Simulation summary

Cs11La13N2Se3S20 [Pm, monoclinic] / r2SCANh / crystallographic density D_x 4.46 g cm⁻³ / energy above the lowest-energy combination of other phases 35 meV per atom
Mg2SeS [P63/mmc, hexagonal] / r2SCAN / crystallographic density D_x 3.50 g cm⁻³ / energy above the lowest-energy combination of other phases 23 meV per atom / cohesive energy E_c 3.78 eV/atom
ZrTaBC [Cmcm] / r2SCAN / crystallographic density D_x 9.99 g cm⁻³ / energy above the lowest-energy combination of other phases 61 meV per atom / cohesive energy E_c 7.75 eV/atom / density of states at the Fermi level 0.18 per eV per atom
Li6Zn9N8 [Imm2, orthorhombic] / r2SCAN / crystallographic density D_x 5.31 g cm⁻³ / energy above the lowest-energy combination of other phases 29 meV per atom / cohesive energy E_c 2.93 eV/atom